DFT results

| Compound | Space group | System | Method | Remark | Result |
|---|---|---|---|---|---|
| LaTiZr6 | P-6m2 | - | SCAN+rVV10 | doubtful: it includes the strain energy of another functional's geometry | formation energy from the elements 0.15 eV atom⁻¹ |
| Cd4HgZnTe6 | P3m1 | ε_[0001] = +1%, uniaxial | PET-OMat-S (machine-learned potential) | - | E_strain 0.632 meV per atom; σ (uniaxial, tension positive) 0.565 GPa |
| Ag3ZrF7 | R3m | - | BEEF-vdW | - | median energy of optical excitations 9.129 eV |
| AlGaSb2O8 | Cm | - | r²SCAN | - | mean atomic volume 12.1 Å³ per atom |
| Tl2Mn3Se4 | Fmmm | - | LDA | not the ground state | net magnetic moment μ 1.01 Bohr magnetons per atom |
| IrCu3Al6 | P3m1 | - | PET-OMat-S (machine-learned potential) | - | formation energy from the elements -0.40 eV atom⁻¹ |
| Cs2LiCoI6 | P-3m1 | - | PET-OMat-S (machine-learned potential) | - | lowest Γ-point phonon frequency excluding acoustic modes (imaginary reported as negative) 25.16 1/cm |
| infinite-layer SrCuO2 | P4/mmm | under an applied pressure of 2 GPa | OFR2 | - | mean atomic volume 12.8 Å³ per atom |